Simulation summary

the SiH3-SiH3 + NH3 reaction in water (Si–Si cleavage, cluster model of Si) (microsolvated by 3 additional H2O, c(etchant) = 1 mol/L, direct path without an adduct) was studied in ωB97M-V/SMD//B3LYP-D4 (remark: this method missed its lab check; rough, as its top isn't a saddle), where its gas-phase electronic part of the Gibbs energy barrier at 25 °C equals 187.2 kJ/mol, its continuum solvation part of the Gibbs energy barrier at 25 °C equals -95.9 kJ/mol, its zero-point part of the Gibbs energy barrier at 25 °C equals 3.1 kJ/mol, its thermal enthalpy part of the Gibbs energy barrier at 25 °C equals 0.5 kJ/mol and its entropic (-TΔS) part of the Gibbs energy barrier at 25 °C equals 43.8 kJ/mol.